First-principles data

## Ga1 Si1 Sr1 (#53), 2 + 2 superlattice
r2SCAN results
mean interatomic distance between gallium and its 3 nearest neighbouring atoms: 2.500 Å

## Ga1 Sb1 Se3 (#9)
PBE results
mean interatomic distance between gallium and its 3 nearest neighbouring atoms: 2.437 Å